DFT results

## SrMgO2 (space group P4/nmm)
r²SCAN+rVV10 results
theoretical Eg: 3.76 eV

## Cs2AgAs (space group Cmcm), +3% biaxial strain in the (001) plane
DFT-HSE06 results
theoretical Eg: 1.66 eV

## MgIn2Se4 (space group No. 111)
DFT-PBEsol results
theoretical Eg: 1.06 eV

## Sr2Ta2O7 (space group C2/m)
mBJ results
theoretical Eg: 5.87 eV
lab value: Sr2Ta2O7 (Cmcm): band gap = 4.6 eV (powder)

## Rb2CaMgF6 (space group No. 225), P = 3 GPa
DFT-r2SCAN results
theoretical Eg: 8.25 eV

## AlTiTa (space group No. 129)
TPSS results
theoretical Eg: 0.00 eV

## FeAu5 (space group Cmmm)
DFT-PBEsol results
theoretical Eg: 0.00 eV

## ScSnIO6 (space group P312)
DFT-r2SCAN results
theoretical Eg: 1.54 eV

## CsKSb2SSe3 (space group P1), -2.25% biaxial strain in the (001) plane, other dimensions held
CAM-B3LYP results
theoretical Eg: 4.80 eV

## In2Ga2PAs3 (space group No. 156), under uniaxial strain of +3.6% in the [0001] direction, other dimensions fixed
CAM-B3LYP results
theoretical Eg: 2.38 eV

## LiBaOH (space group P4/nmm)
DFT-HSE06 results
theoretical Eg: 3.34 eV

## YFe2Zn (space group No. 160)
HISS results
remark: doubtful: it relaxed to a cell whose proportions differ from the given one's by over 8%
theoretical Eg: 0.00 eV

## BaPt2As (space group No. 122), P = 0.5 GPa
BEEF-vdW results
theoretical Eg: 0.00 eV

## LaMnSi (space group P4/nmm)
DFT-HSE06 results
theoretical Eg: 0.00 eV

## base-centered orthorhombic (BCO) NiTi, -1.5% biaxial strain in (001), no Poisson relaxation
HSEsol results
theoretical Eg: 0.00 eV
lab value: unstrained NiTi (phase not stated): band gap = 0 eV (metallic, no gap)

## Ru2NiAl3 (space group No. 164), +3% (0001) biaxial strain
DFT-HSE06 results
theoretical Eg: 0.00 eV

## ScGaAlN3 (space group No. 44), ε_[010] = +1.5%, uniaxial
revPBE0 results
theoretical Eg: 3.71 eV

## Ti2Se (space group No. 194)
DFT-HSE06 results
theoretical Eg: 0.00 eV

## Cu2CdSnS2Se2 (space group No. 5), +0.75% (001) biaxial strain
M06-2X results
theoretical Eg: 3.65 eV

## HfSi (space group No. 62), cell parameters taken from TiSi
DFT-HSE06 results
theoretical Eg: 0.00 eV

## ordered Sn0.375Ge0.625 (space group No. 115), -1.5% (110) biaxial strain
DFT-r2SCAN results
theoretical Eg: 0.00 eV

## Mo2Ru3 (space group No. 139), cell parameters taken from V2Ru3
r²SCAN-L results
theoretical Eg: 0.00 eV

## SiSeO (space group I212121)
DFT-r2SCAN results
theoretical Eg: 3.10 eV

## In2PAs (space group Pmn21)
HISS results
theoretical Eg: 1.14 eV